Crystal	Space group	Functional	Minimum distance from In to its nearest neighbors [Å]	Largest In–ligand distance in the first coordination shell [Å]
In3Se2S	Cm	PBE+D3(BJ)	2.541	2.799
LaCu2InO4	C2/m	DFT (PBE)	2.196	2.289
ordered In₀.₅Ga₀.₅As	Cm	DFT (PBEsol)	2.598	2.654
ordered In₀.₁₂₅Al₀.₈₇₅N	Cm	DFT (PBEsol)	2.065	2.139